Computed values

Compound, Symmetry, System, Method, Remark, Result, experiment
MgCd2SeTe2, P3m1, -, PET-OMAD-S (machine-learned potential), -, formation energy -0.62 eV/atom, -
cubic Fe3Si (triiron silicide), No. 225, -1.6% strain applied along the [001] axis, PET-OMat-S (machine-learned potential), -, "energy relative to the unstrained cell 1.462 meV/atom; uniaxial stress, positive in tension -2.670 GPa", -
tetragonal CdF2 (cadmium difluoride), No. 136, -, r²SCAN+D4, -, static dielectric constant 7.3, "CdF2 (Fm-3m): static permittivity 8.33 (300 K, at 0.1-10 MHz)"
tetragonal GaZn2Zr, No. 139, -, DFT (PBEsol), -, elastic Debye temperature 306.8 K, -
Sr2BN2Cl, R-3m, -, revTPSS, -, calculated smallest direct gap 3.023 eV, -
trigonal AlCuRu, No. 164, -, rVV10, -, density of states within about 0.2 eV of the Fermi level 0.604 states/eV per atom, -
monoclinic MgGeN2 (magnesium germanium nitride), No. 8, -, DFT (PBEsol), -, volume 11.8 Å³/atom, -
V3Pd6Zn2Cd, Cmmm, -, HSEsol, -, calculated band gap 0.00 eV, -
InAlBi2, P-4m2, -, PET-OMAD-S (machine-learned potential), -, lowest optical phonon at the zone centre (negative if imaginary) 28.72 cm⁻¹, -
TiCu3, P63/mmc, -, MACE-MPA-0 (machine-learned potential), -, volume 13.3 Å³/atom, -
tetradymite-type Bi2SeTe2, No. 166, -, GFN1-xTB (tight binding), -, lowest optical phonon at the zone centre (negative if imaginary) 41.80 cm⁻¹, -
orthorhombic Br2ILa, No. 36, "[100] axis strained by +2%, remaining dimensions unchanged", HSE06+D3(BJ), without LO-TO splitting, highest zone-center phonon frequency 163 cm-1, -